When a surface Al atom (bonded to 5 O, and to N of the adsorbate; 1.2 Å below the adsorbate-free surface's top heavy atom) beside the adsorbed product of the step OH* + aniline → NHPh* + H2O on (0001)-oriented α-Al2O3 with its surface hydroxylated to 15.3 bridging OH per nm² (surface concentration Γ = 0.73 nm⁻²) is calculated with r²SCAN ΔSCF on r²SCAN+rVV10 geometries (remark: its calibration, in a metal, may not carry over; the product may have lower forms), the BE(Al 2p3/2) relative to E_vac of the surface prior to adsorption (single-line experimental calibration) is 77.71 eV.